* amorphous Si2N2O with 1.7 NH2, 3.4 OH and 3.4 NH per nm², reaction NH2* + MeOH → OMe* + NH3 (surface group's replacement), slab area 1.18 nm² per cell: r2SCAN+rVV10 (remark: one patch of a glass that a learned potential made) highest occupied level of the slab (before the step, relative to vacuum) -5.58 eV, lowest unoccupied level of the slab (before the step, relative to vacuum) -1.15 eV
* gallium phosphide (GaP), cadmium-magnesium pair (Cd_Ga–Mg_Ga), charge -1, spin 1/2, about Cs symmetry, nucleus: P with 3 Ga at 2.33 to 2.35 Å and 1 Cd at 2.52 Å, 3.92 Å from the atom with the most spin: DD-PBE0 on HSE06 geometries (remark: the isotropic part lacks core polarization) isotropic ³¹P hyperfine coupling a 56.5 MHz, axial ³¹P hyperfine coupling b (A∥ = a + 2b) 50.9 MHz
* 4H-SiC in P63mc, B on C's site next to a vacancy of Si, on the hexagonal site of Si and the quasi-cubic site of C, net spin 2 μB at charge -1 and 1 μB at charge -2: r2SCAN meta-GGA (remark: the same atoms are lower as another defect; such barriers missed their lab check, and real ones can be far lower) Marcus capture barrier (electron capture at charge -1) 0.08 eV, Marcus capture barrier (hole capture at charge -2) 2.29 eV
* amorphous Al2O3 with 7.2 OH groups/nm², C atom (bonded to 3 H and C; one of 8 alike) of intact adsorbed Hf(NEt2)4, θ = 0.45 nm⁻²: r2SCAN ΔSCF on r2SCAN+rVV10 geometries (remark: its lab check passed, but had no case like this; one small patch, and a learned potential made the glass; the surface is metastable, as it has a lower form; at best metastable, as a reacted form is lower) core-level C 1s binding energy (from the vacuum level of the adsorbate-free surface, calibrated to one measured line) 289.09 eV
* β-Si3N4(0001) surface with 6.0 F atoms and 6.0 NH groups per nm², etch step (*N)2(*NH)SiF + HCl(g) → (*N)(*NH)SiClF + *NH (HCl breaking the Si-N back bond (to *N)), supercell cross-section 1.50 nm²: r2SCAN+rVV10 (remark: the saddle covers only a later part of the step; so low a frequency is only rough) lower bound on the transition state's imaginary frequency 114 cm-1
* Pt(MeCp)Me3 adsorbed on bare Ti(0001), coverage 0.84 per nm², reacted: split into PtC8H11 (on Ti), 2 × H (on Ti) and CH3 (on Ti), 5 Pt-C and 2 C-H bonds opened: rev-vdW-DF2 (remark: the same calculation in r2SCAN+rVV10 missed its lab check; the program warned about an electronic state; other products may be lower) reactive adsorption energy from the gas (negative if exothermic) -8.96 eV
* Si(100)(2×1) with H–Si–Si–H dimers after taking up 2.5 × 10¹⁴ HCl/cm², recoil ejection of SiHCl from the surface, individual trajectory after a 7.115 eV surface-normal kick toward the vacuum on SiHCl as a whole, linked to the slab by 2 Si–Si bonds, its Si located 3.12 Å below the uppermost atom, 1.18 nm² cell at 0 K: r2SCAN molecular dynamics kinetic energy of the SiHCl along the normal (at 12.81 fs) 6.06 eV, kinetic energy of the SiHCl along the normal (at 25.02 fs) 4.41 eV, kinetic energy of the SiHCl along the normal (at 40.3 fs) 2.63 eV, kinetic energy of the SiHCl along the normal (at 60.1 fs) 1.15 eV, kinetic energy of the SiHCl along the normal (at 97.5 fs) 0.40 eV, kinetic energy of the SiHCl along the normal (at 143.7 fs) 0.38 eV
* reactant complex (RC) of the protolysis Ni(CH3O)Cl(g) + CH3OH(g) → Ni(CH3O)2(g) + HCl(g), total spin 1: ωB97M-V//ωB97X-D3(BJ) (remark: not checked against measurements) enthalpy at 298 K relative to the separated reactants -77.5 kJ/mol
* cubic diamond (carbon), beryllium-oxygen pair (Be_C–O_C), charge -2, atom: O with 2 C at 1.43 Å and 1 Be at 1.59 Å, part of the defect: r2SCAN ΔSCF (remark: such values missed their lab check; one k-point can split like atoms by about 0.3 eV) core-level O 1s binding-energy shift (relative to interstitial O at charge 0) -0.74 eV, initial-state part of the O 1s shift (relative to interstitial O at charge 0) 0.02 eV, final-state (screening) part of the O 1s shift (relative to interstitial O at charge 0) -0.76 eV
* a Ge dangling bond (backed by three Ge) near the interface of HfO2 on Ge(001), 0.7 Å into the Ge from interface 2, the lower (001) face of Ge against HfO2, total charge 0, reaction: among the atoms of Ge• + HCl, a step that breaks Ge-Ge, Hf-O and O-H and forms Ge-H and Hf-Cl: r2SCAN+rVV10 (remark: one path at one site in one model; the start was held apart, and is no minimum; the end is hardly a minimum; the products have a lower arrangement; not checked against measurements) reaction energy (final less initial state) 1.91 eV
* 4H-SiC (P63mc) with a substitutional Ti concentration of 3.0×10²¹/cm³ (6.25% of C lattice sites), ordered neutral k-site dopants, 4 Si neighbors, undoped-host lattice (r2SCAN), site sym. m, w/o SOC: LAK on r2SCAN geometries (remark: not checked against measurements; the structure may be peculiar to so small a cell; the conduction band edge is ill-defined) shift on doping of the fourth-lowest level into which the conduction band edge splits 0.021 eV, spectral weight of the fourth-lowest level into which the conduction band edge splits 8 %, shift on doping of the fifth-lowest level into which the conduction band edge splits 0.638 eV, spectral weight of the fifth-lowest level into which the conduction band edge splits 8 %
* 8-formula-unit perovskite BaTiO3 cell containing 1 In and 1 Nb in place of Ti atoms, energetically most favorable arrangement found, stress-free monoclinic cell (Cm): r2SCAN+rVV10 (remark: not checked against measurements) mean bond length of Ba 2.858 Å, shortest bond of Ba 2.770 Å, effective coordination number of Ba 11.9, largest displacement of Ba from its ideal site 0.14 Å, mean bond length of Ti 1.937 Å, shortest bond of Ti 1.823 Å
* low-cristobalite SiO2(101) carrying 4.9 single (Q³) SiOH groups per 100 Å², reaction O-SiH(NMe2)(OH)* + H2O → O-SiH(OH)2* + HNMe2 (co-reactant's ligand exchange; following O-H* + SiH(NMe2)3 → O-SiH(NMe2)2* + HNMe2 and then O-SiH(NMe2)2* + H2O → O-SiH(NMe2)(OH)* + HNMe2; the grafted Si is bonded to one O of the surface), slab area 1.63 nm² per cell: HSE06-D3(BJ)//r2SCAN+rVV10 (remark: not checked against measurements; the by-product is still bonded) reaction energy (from the separated reactants to the adsorbed products, before desorption) -0.22 eV, desorption energy of the gaseous product 0.26 eV
* H-terminated Ge(110), neutral Se atom on Ge's site, periodic surface cell, 1.36 nm²: rev-vdW-DF2//r2SCAN+rVV10 (remark: r2SCAN+rVV10 missed its lab check) segregation energy from the sixth atomic layer to the third atomic layer (negative if favourable) 0.02 eV, segregation energy from the sixth atomic layer to the fourth atomic layer (negative if favourable) -0.02 eV
* an O vacancy near the interface of orthorhombic Hf0.5Zr0.5O2(100) on amorphous Al2O3, 4.2 Å into the amorphous Al2O3 from interface 1, at a site bonded to 3 Al: HISS (remark: one site in one model; a metastable level in HSE06; not converged with the cell's size; a lower structure may be missing; the same calculation in HSE06 missed its lab check) transition level above valence band of orthorhombic Hf0.5Zr0.5O2 (+2/+1) 4.43 eV
* the reaction C2H2* → 2 CH* on Al/Co-terminated CoAl(110) precovered with 4.4 CO per nm², 0.91 nm² cell: optB88-vdW//rev-vdW-DF2 (remark: not checked against measurements) reaction energy (each species adsorbed separately) 0.75 eV
* monoclinic ZrO2 in P21/c, C on O's site next to Si on Zr's site, charge +1, spin 1/2, on the O site with 4 Zr at a mean 2.21 Å, about C1 symmetry: DD-PBE0 on HSE06 geometries (remark: this charge is never the stable one) net spin on all the C atoms 0.72 electrons, net spin on all the O atoms 0.21 electrons, net spin on all the Si atoms 0.03 electrons, net spin on all the Zr atoms 0.04 electrons
* a-In-Ga-O (cation ratio In:Ga = 2:1), In atom (bonded to 6 O; 3.95 Å from the defect) at an O vacancy with one H 2.6 Å away (charge -1; as H on metal; the missing O was bonded to 2 In and 1 Ga; the metals nearest to the vacant site are In at 1.4 Å, In at 1.9 Å, Ga at 2.2 Å, In at 3.4 Å and In at 3.4 Å): r2SCAN meta-GGA (remark: not checked against measurements; a learned potential made the glass; metals trap two of the electrons, and in HSE06 such forms are almost never as stable as charge +1; without the cell's charged background, about 0.2 eV higher per unit of positive charge; with the core hole its sign may differ) initial-state In 1s binding-energy shift (relative to its element's mean in the defect-free film) -0.43 eV, initial-state In 1s binding-energy shift (relative to the same atom without the defect) -0.04 eV
* surface reaction CCHCHCHCHC_ads → CCHCHCHCC_ads + H_ads on single-crystal Ir(100): rev-vdW-DF2 (remark: not checked against measurements) reaction energy (each species adsorbed separately) -0.34 eV
* monoclinic hafnium oxide, substitutional palladium impurity at the hafnium site, spin-1/2 center with charge -1 and roughly C1 symmetry: HSE06 hybrid DFT net spin on all the Hf atoms 0.02 electrons, net spin on all the O atoms 0.32 electrons, net spin on all the Pd atoms 0.66 electrons
* a-In-Zn-O (cation ratio In:Zn = 2:1), O atom (bonded to 5 In; to 4 In without the defect; 2.58 Å from the defect) at interstitial H (charge -1; as H on metal; nearest metals In at 2.0 Å, In at 2.1 Å, In at 2.8 Å, In at 3.0 Å and Zn at 3.0 Å): LAK on r2SCAN geometries (remark: such values missed their lab check; a learned potential made the glass; usually not the lowest form at this charge; includes a lasting rearrangement of the glass) quadrupole coupling C_Q of ¹⁷O 1.08 MHz
* thermal ALD of Cu on Cu(111) from Cu(hfac)2, then NH3, then H2, doses: 10 Pa for 2 s then 100 Pa for 10 s then 100 Pa for 10 s, with 5 s purges, hfac: hexafluoroacetylacetonate: a mean-field microkinetic model on r2SCAN+rVV10//rev-vdW-DF2 (worse than guessing on published processes) (remark: this model missed its lab check; the precursor already loosens a ligand as it lands; the model has no sink for the precursor's carbon, so any that stays limits growth; no growth of Cu, with solid C favoured; that may be false, as this functional puts deposition too far uphill; a gap in growth may be false, as a full layer can jam in the model) net Cu growth per cycle (200 °C) 0.00 atoms/nm²
* a-In-Ga-O (cation ratio In:Ga = 1:5), O atom (bonded to 1 In and 2 Ga at 1.79 to 2.16 Å), pristine, quenched model 4: LAK on r2SCAN geometries (remark: such values missed their lab check; a learned potential made the glass) quadrupole coupling C_Q of ¹⁷O 4.74 MHz
* aluminum nitride (AlN), substitutional antimony impurity at the nitrogen site, spin-polarized, total moment 0 μB at charge state +4 and 1 μB at charge state +3, not the lowest-energy structure but a metastable one at charge state +3: DD-r2SCAN (remark: one charge is never the lowest (negative U); the spin is unsure; an unsure charge correction) mass-weighted displacement ΔQ between the charge states (+4/+3) 5.51 amu^½ Å, largest displacement of an atom between the charge states (+4/+3) 0.43 Å
* orthorhombic antimony selenide, substitutional oxygen impurity at the selenium site, 4c Wyckoff site, 3 Sb neighbors at an average of 2.76 Å, chemical potentials referenced to the elemental phases (Δμi = 0): r2SCAN+rVV10 with HSE06 band edges (remark: a lower state may be missing; not checked against measurements) formation energy with Fermi level in mid gap -1.13 eV, most stable charge with Fermi level in mid gap 0.00 e
* gallium nitride (GaN), platinum at an interstitial site, charge +1, spin 1/2, about C1 symmetry, nucleus: Ga with 4 N at 1.90 to 1.95 Å, 3.63 Å from the atom with the most spin: DD-PBE0 on HSE06 geometries (remark: the isotropic part lacks core polarization) isotropic ⁶⁹Ga hyperfine coupling a -20.6 MHz, axial ⁶⁹Ga hyperfine coupling b (A∥ = a + 2b) 1.28 MHz
* indium nitride (InN), substitutional hafnium impurity at the indium site, q = +1, defect density 1×10²⁰ cm⁻³, without phonon-carrier scattering, orientational average: HSE06 (partly with r2SCAN force constants) + T-matrix and Boltzmann transport (remark: the same calculation in r2SCAN missed its lab check on dopants that give free carriers; the defect's scattering is probably a little low) reduction of the lattice thermal conductivity at 300 K 22 %, added thermal resistivity at 300 K 2.1 m K/kW
* C on O's site near the interface of amorphous SiO2 on amorphous InGaZnO4, 2.5 Å into the amorphous InGaZnO4 from interface 2: TASK (remark: one site in one model; a metastable level in HSE06; includes a wider rearrangement of the stack; an unsure charge correction; its depth differs with its charge; the same calculation in HSE06 missed its lab check) transition level above valence band of amorphous InGaZnO4 (+3/+2) 1.02 eV
* Al(CH3)2 adsorbed on Al/Sc-terminated Al3Sc(111) precovered with 8.6 Br per nm², 1.16 nm² cell: rev-vdW-DF2 (remark: this method missed its lab check on clean surfaces; the layer rearranges into a higher form than its reference, and a lower one may exist; an adsorbed state may be short-lived; it binds differently on the clean surface) change in adsorption energy from the clean surface (positive if weaker) 0.34 eV
* alpha-bismuth selenide, substitutional iodine impurity at the selenium site, 6c Wyckoff site, 3 Bi neighbors, mean distance 2.85 Å: DD-RSH-CAM + a hydrogenic model with r2SCAN's band mass (remark: spin-orbit coupling matters here, and is left out; this method missed its lab check) transition level above valence band (+1/0) 0.75 eV, transition level below conduction band (+1/0) 0.00 eV
* Al2O3 on InGaZnO4 (both amorphous), added Sn atom (bonded to 6 O at 2.01 to 2.14 Å; 3.0 Å into the amorphous InGaZnO4 from the interface) at Sn on Ga's site with added F (charge 0; 2.8 Å into the amorphous InGaZnO4 from the interface) in a stack: HSE06 hybrid DFT (remark: one small model of the interface; includes a wider rearrangement of the stack) intrinsic-atomic-orbital (IAO) charge of Sn (ground state) 1.73 e
* CNH* dissociation to CN* + H* on the Ti5Si3(0001) surface exposing both Si and Ti: RPBE//rev-vdW-DF2 (remark: not checked against measurements; the program warned about an electronic state; an adsorbed atom has sunk below the surface) reaction energy (each species adsorbed separately) -1.24 eV